Compound	Symmetry	Case	Theory	Remark	Result
W7MoN8	P2	-	optPBE-vdW	-	near-Fermi-level density of states (DOS, window half-width ≈ 0.4 eV) 0.522 states/eV per atom
HfMoSi6Ti	P2	vanadium-for-Hf substitution, substitution level 1/4	DFT-PBEsol	-	near-Fermi-level density of states (DOS, window half-width ≈ 0.4 eV) 0.310 states/eV per atom
Te2V3	I4/mmm	point defect P_Te, substitution level 1/10	HSE06+D3(BJ)	-	near-Fermi-level density of states (DOS, window half-width ≈ 0.4 eV) 0.551 states/eV per atom
Ir4Mg8Sr	I4/mmm	neutral point defect B_i, 52-atom host supercell	DFT-r2SCAN	doubtful: the cells may differ in a second way, such as a distortion that only some of them made, so their differences needn't come from the stated change	near-Fermi-level density of states (DOS, window half-width ≈ 0.4 eV) 0.538 states/eV per atom
MoTa8	I4/mmm	-	DFT-HSE06	-	near-Fermi-level density of states (DOS, window half-width ≈ 0.4 eV) 1.057 states/eV per atom
Al2AsIn4N5	Cm	neutral point defect V_Al (4-fold site), 36-atom host supercell	MS1	-	near-Fermi-level density of states (DOS, window half-width ≈ 0.4 eV) 0.151 states/eV per atom
NiV3	Pm-3n	point defect Sb_Ni, doped with 25% antimony	DFT-PBEsol	-	near-Fermi-level density of states (DOS, window half-width ≈ 0.4 eV) 1.392 states/eV per atom
Au3Y4Zn	P4/mmm	point defect Mg_Zn, substitution level 1/4	DFT-r2SCAN	-	near-Fermi-level density of states (DOS, window half-width ≈ 0.4 eV) 0.617 states/eV per atom
Al3CuNiPt	P3m1	point defect Ag_Cu, substitution level 1/6	DFT-r2SCAN	-	near-Fermi-level density of states (DOS, window half-width ≈ 0.4 eV) 0.260 states/eV per atom
C2N5Nb6W	P1	neutral point defect N_C (next to 6 Nb), 28-atom host supercell	DFT (LDA)	-	near-Fermi-level density of states (DOS, window half-width ≈ 0.4 eV) 0.257 states/eV per atom
CrNbP	P31m	point defect As_P (next to 6 Cr and 3 Nb), substitution level 1/9	DFT (LDA)	-	near-Fermi-level density of states (DOS, window half-width ≈ 0.4 eV) 0.741 states/eV per atom; net spin magnetisation per cell 0.001 μB; highest spin magnetic moment among all atomic sites 0.000 μB
MgCo4Ga3	R-3m	-	DFT-r2SCAN	-	near-Fermi-level density of states (DOS, window half-width ≈ 0.4 eV) 0.370 states/eV per atom
Mn3Pd12Sb	P4/mmm	neutral point defect V_Pd (site 1 of 5), 32-atom host supercell	DFT-PBEsol	-	near-Fermi-level density of states (DOS, window half-width ≈ 0.4 eV) 0.816 states/eV per atom; spin polarisation near the Fermi level 12.69 %; net spin magnetisation per cell 26.97 μB; highest spin magnetic moment among all atomic sites 3.994 μB
W2SiC	Pmm2	-	DFT-r2SCAN	-	near-Fermi-level density of states (DOS, window half-width ≈ 0.4 eV) 0.496 states/eV per atom; arithmetic mean of the Voigt and Reuss shear moduli 104.7 GPa; polycrystalline Young's modulus (Hill) 277.0 GPa; Poisson's ratio (Voigt–Reuss–Hill average) 0.323; polycrystalline longitudinal elastic wave velocity vl 5.562 km s⁻¹; speed of sound (shear waves, polycrystal) 2.844 km s⁻¹
RhSnZr6	Pm-3	point defect Pt_Rh, substitution level 1/4	r2SCAN+SOC	-	near-Fermi-level density of states (DOS, window half-width ≈ 0.4 eV) 1.043 states/eV per atom
C6Mn23	Fm-3m	-	DFT-r2SCAN	doubtful	near-Fermi-level density of states (DOS, window half-width ≈ 0.4 eV) 0.699 states/eV per atom; spin polarisation near the Fermi level 6.25 %; highest spin magnetic moment among all atomic sites 3.490 μB
TaNb2WO8	Imm2	-	r2SCAN+D3(BJ)	-	near-Fermi-level density of states (DOS, window half-width ≈ 0.4 eV) 0.403 states/eV per atom
Si6Ti3V2Zr	Pm	neutral point defect Va_Si (next to 4 Si and 8 Ti), 24-atom host supercell	r2SCAN+SOC	-	near-Fermi-level density of states (DOS, window half-width ≈ 0.4 eV) 0.660 states/eV per atom
AlCa2Rh3	R-3m	-	HSE12s	-	near-Fermi-level density of states (DOS, window half-width ≈ 0.4 eV) 0.381 states/eV per atom
BC3Hf4	Pm-3m	neutral point defect V_Hf (next to 2 B and 4 C), 32-atom host supercell	rev-vdW-DF2	-	near-Fermi-level density of states (DOS, window half-width ≈ 0.4 eV) 0.315 states/eV per atom
Ag7Cu2In3	Pm	Sn substituting for In (12-fold site), 1 in 9	DFT (LDA)	-	near-Fermi-level density of states (DOS, window half-width ≈ 0.4 eV) 0.297 states/eV per atom
AlAsBaO8P	P3m1	-	optB88-vdW	-	near-Fermi-level density of states (DOS, window half-width ≈ 0.4 eV) 0.538 states/eV per atom
AsCuLi2	P-3m1	neutral point defect V_Cu, 32-atom host supercell	DFT-r2SCAN	-	near-Fermi-level density of states (DOS, window half-width ≈ 0.4 eV) 0.103 states/eV per atom
Fe2Hf3Ni	P4/mmm	neutral point defect Ni_Fe, 24-atom host supercell	HSE12	-	near-Fermi-level density of states (DOS, window half-width ≈ 0.4 eV) 0.417 states/eV per atom